Calculated properties

InSiTe3 in R-3, rhombohedral / r2SCAN+rVV10 / density-of-states mass of the electrons 1.38 mₑ / electron mass in the lightest direction 0.32 mₑ / electron mass in the heaviest direction 0.80 mₑ / electrons' distance to the next band at their edge 0.62 eV / density-of-states mass of the holes 5.37 mₑ / hole mass in the lightest direction 0.51 mₑ